First-principles data

[r2SCAN meta-GGA] Ru4Al3In9 in P1, no. 1, +1.2% isotropic strain within the (001) plane: energy relative to the unstrained cell = 3.114 meV/atom, mean in-plane stress, positive in tension = 1.927 GPa
[PET-OMat-S (machine-learned potential)] Cu2Ga2SeTe3 in C2, -2.4% biaxial strain in the (001) plane: energy relative to the unstrained cell = 7.964 meV/atom, mean in-plane stress, positive in tension = -2.008 GPa